When Ge-site In (site 2 of 2) in Ge₂Bi₂Te₅ [R3m] (substituted fraction x = 1/8) is calculated with HSE06 (remark: doubtful: it includes the strain energy of another functional's geometry), the substitution energy is -0.3 eV.

We ran MACE-MPA-0 (machine-learned potential) on Sc-site Mn in YSc₂Pt₉ [P4/mmm] (substituted fraction x = 1/4) and found that its substitution energy is 2.9 eV.

We ran r2SCAN on As substituting for Ge (next to 2 Ge, 4 Mo and 5 Ti) in Ti4Mo2Ge5 [C2/c] (1 in 20) and found that its substitution energy is 0.0 eV.

We ran SevenNet-0+D3(BJ) (machine-learned potential) on Br substituting for F (3-fold site) in KCd2F5 [Immm] (1 in 20) and found that its substitution energy is 2.3 eV.

We ran r2SCAN on S-site Cl in Ga₂SSeTe [Cm] (substituted fraction x = 1/6) and found that its substitution energy is 0.9 eV.

When Ag substituting for Mg in Mg2CdZn2Te5 [I-4m2] (1 in 10) is calculated with LDA (remark: doubtful: it includes the strain energy of another functional's geometry), the substitution energy is 2.3 eV.

We ran HSE06 on O-site P (next to 1 Mn and 2 Ti) in TiMnO₄ [P2₁/c] (substituted fraction x = 1/24) (remark: doubtful: two programs disagree under PBEsol) and found that its substitution energy is 0.0 eV.

When V substituting for Sn in stannite Cu2HgSnSe4 [I-42m] (1 in 5) is calculated with LDA (remark: doubtful: it includes the strain energy of another functional's geometry), the substitution energy is 0.0 eV.